{"compound": "interstitial S in the subsurface of Si-terminated C54-TiSi₂(111)", "system": "axes a < b < c, 1.5 S atoms/nm², most stable site 2.15 to 4.3 Å deep", "method": "BEEF-vdW on rescaled rev-vdW-DF2 geometries", "remark": "the same calculation in rev-vdW-DF2 missed its lab check on pure metals; the clean surface is partly reconstructed; metastable, as a structure with a displaced host atom lies over 1 eV lower", "absorption energy (S taken from gaseous H2S minus H2, negative if exothermic) [eV]": 4.24, "energy relative to S on the surface [eV]": 5.47}
{"compound": "subsurface interstitial H under the Ni-terminated δ-Ni2Si(100) surface", "system": "axes b < a < c, 1.9 H atoms/nm², most stable site 2.15 to 4.3 Å deep", "method": "RPBE on rescaled rev-vdW-DF2 geometries", "remark": "the same calculation in rev-vdW-DF2 missed its lab check on pure metals; the clean slab may be magnetic", "absorption energy (H taken from gaseous ½ H2, negative if exothermic) [eV]": 0.96}
{"compound": "subsurface interstitial H under the Cu(100) surface", "system": "1.7 H atoms/nm², most stable site up to 2.15 Å deep", "method": "RPBE on rescaled rev-vdW-DF2 geometries", "remark": "the same calculation in rev-vdW-DF2 missed its lab check on pure metals", "absorption energy (H taken from gaseous ½ H2, negative if exothermic) [eV]": 0.70, "energy relative to H on the surface [eV]": 0.65}
{"compound": "subsurface interstitial H under the Rh(110) surface", "system": "1.6 H atoms/nm², most stable site up to 2.15 Å deep", "method": "r2SCAN+rVV10 on rescaled rev-vdW-DF2 geometries", "remark": "the same calculation in rev-vdW-DF2 missed its lab check on pure metals", "absorption energy (H taken from gaseous ½ H2, negative if exothermic) [eV]": 0.23, "energy relative to H on the surface [eV]": 0.72}